Computed values

Compound	Functional	Remark	top zone-centre optical mode [cm-1]
half-Heusler RhScTe	DFT-PBEsol	without LO-TO splitting	226